DFT results

Q: What does PBE0-D3(BJ)/SMD//B3LYP-D4 give for F⁻-mediated splitting of GaCl<sub>2</sub>(H<sub>2</sub>O)-OGa(OH)<sub>2</sub>(H<sub>2</sub>O) (Ga<sub>2</sub>O<sub>3</sub> model cluster) at its Ga–O bond under aqueous conditions (3 further explicit waters, etchant at 1 mol/L, a path on which the metal first binds the new group) (remark: this method missed its lab check; includes the metal's uptake of water; the metal may hold too few waters; forms with a further bridge, which can be much lower, were left out)?
A: The ΔG(separated reactants → reactant complex) at 25 °C is -7.1 kJ/mol, the activation free energy from the separated reactants to the first transition state (Ga–F bond formation) at 25 °C is 15.3 kJ/mol, the intermediate free energy referenced to the free reactants (bond not yet broken, entering group other than water bonded to the metal, 25 °C) is -20.6 kJ/mol, the Gibbs free energy change ΔG on going from the separated reactants to the second TS (Ga–O scission) at 25 °C is 10.1 kJ/mol and the Gibbs free energy of the product complex relative to the separated reactants at 25 °C is -10.8 kJ/mol.

Q: What does r²SCAN give for Mn substituting for Ru at the Σ7 (321)[-111] symmetric tilt grain boundary in CsCl-type RuAl (substituting for Ru 2.2 Å from the boundary plane, one solute atom per 1.00 nm²) (remark: not checked against measurements)?
A: The solute segregation energy, referenced to a substitutional site in bulk RuAl (negative values favour segregation) is -0.08 eV.

Q: What does r²SCAN+rVV10 give for the reaction SiH2Cl* → SiHCl* + H* (decomposition of an adsorbed fragment; the group's H moves to a surface Si atom that is three or more bonds from its site, and its Si atom bonds to a surface Ge atom that is two bonds from its site) at the two atoms of one dimer (Si-SiH2Cl and Si-Cl) on otherwise clean Si(001)-2×1, with one Ge atom in the nearest like top site that isn't bonded to the site (2.36 nm² cell) (remark: not checked against measurements; a bare dimer is flat rather than buckled in some state; the reference surface relaxed to a lower form)?
A: The E<sub>rxn</sub> is -0.37 eV.

Q: What does r²SCAN+rVV10 give for the band of the symmetric C-H stretch of CH3 bonded to O (2 modes per cell) at the reacting site after the step O-Hf(OMe)3* → O-HfH(OMe)2* + H2C=O (earlier: Hf(OMe)4 monomer binds at O-H and loses OMe as MeOH) on α-cristobalite SiO<sub>2</sub>(101) surface with 4.9 single silanol groups per nm² (1.6 nm² cell) (remark: the product may have lower forms)?
A: The average length of the bonds undergoing the stretching vibration is 1.094 angstrom and the bond-projected interatomic force constant in Cartesian coordinates is 29.4 eV/Å².